First-principles data

SbAlTe3 (P2_1/m), (010) face, 4.0 Å film | HSE12s | electron affinity (EA) 3.68 eV
FrSeO2F (P2_1/m), (010) face, 13.2 Å film | PBEsol | electron affinity (EA) 3.26 eV
gallium orthoniobate (I4_1md), (110) face, 4.6 Å film | PBEsol | electron affinity (EA) 4.57 eV
K2MnHgCl6 (P-1), (110) surface, 7.2 Å film | GAM (remark: not the ground state) | electron affinity (EA) 3.76 eV
PbSbO2I, film, in (110) orientation,, about 11 Å thick (on the ordered crystal's own axes) | PBEsol | electron affinity (EA) 3.56 eV
potassium tetrafluoropalladate(II) (C2/m), (110) face, 10.0 Å film | PBEsol | electron affinity (EA) 2.62 eV
ScAgF4 (P2_1/c), (110) face, 9.7 Å film | PBEsol | electron affinity (EA) 4.24 eV
Sr2Sn (Pnma), (001) surface, 20.0 Å film | PBEsol | electron affinity (EA) 2.40 eV
C3NH5Br, iodine-on-bromine substitution in a sheet, 1 in 4 | GAM (remark: doubtful) | electron affinity (EA) 3.10 eV
MgZnTe2, (110) film, about 11 Å thick | PBEsol | electron affinity (EA) 3.44 eV
CsPb2Cl5 (Immm), (100) face, 10.8 Å film | PBEsol | electron affinity (EA) 3.01 eV
Hg2SiTe4 (I-42m), (101) face, 16.7 Å film | PBEsol | electron affinity (EA) 4.13 eV
ordered ZrSe1.5Te0.5, two-dimensional structure | LDA | electron affinity (EA) 5.27 eV
ordered Si0.5Sn0.5 (Pnnm), (010) face, 12.7 Å film, hydrogen-capped | LAK | electron affinity (EA) 3.25 eV
CsLi2Sb (Pmmn), (100) face, 9.5 Å film | PBEsol | electron affinity (EA) 2.29 eV
TiMo2SiC4 (P3m1), (11-20) face, 5.0 Å film | r2SCAN | electron affinity (EA) 4.04 eV